Computed values

crystal	space group	system	method	remark	ν at 50% cumulative κ$_L$ [THz]	mean free path below which phonons carry 50% of the heat [nm]
diamond cubic Si	Fd-3m	Te on Si's site, charge +1, 1 unpaired electron, no free-carrier scattering, 1e20 defects/cm³, 300 K, relaxation-time approximation	PBEsol (partly with r²SCAN force constants) + T-matrix and Boltzmann transport	the same calculation in r2SCAN missed its lab check on dopants that give free carriers; leaves out scattering by the defect's spin or reorientation; from a small supercell, whose images affect the defect strongly; sensitive to a small gap between the defect's levels	1.4	790